Calculations on BaSrTi2O6 [Amm2] with MACE-MPA-0 (machine-learned potential) yield a volume per atom of 12.9 Å^3/atom.

Calculations on TaNb5P6 [Cm] with r²SCAN yield a volume per atom of 15.9 Å^3/atom.